LC-ωPBE-D3(BJ)/SMD//B3LYP-D4 predicts that the aqueous-phase reaction between HF and SiF2(OH)2 forming H2O and SiF3(OH) (undissociated molecules at 1 mol/L in pure water, no explicit solvent) (remark: checked against only a few measurements; the continuum hydrates HF too weakly) has a G(products) − G(reactants) at 25 °C of -18.0 kJ/mol.